Calculated properties

| compound | symmetry | method | bulk modulus [GPa] |
|---|---|---|---|
| intermetallic Nb2TcOs | Fm-3m, cubic | r2SCAN | 270 |
| AgAlO2 (silver aluminum oxide) | P63/mmc, hexagonal | r²SCAN+rVV10 | 180 |